Formula, Symmetry, Case, Theory, Remark, top zone-centre optical mode [cm^-1]
1T-titanium ditelluride, P-3m1, -, DFT (LDA), without LO-TO splitting, 279
ruthenium disulphide, Pa-3, on the lattice of RuSe2, DFT-r2SCAN, without LO-TO splitting, 326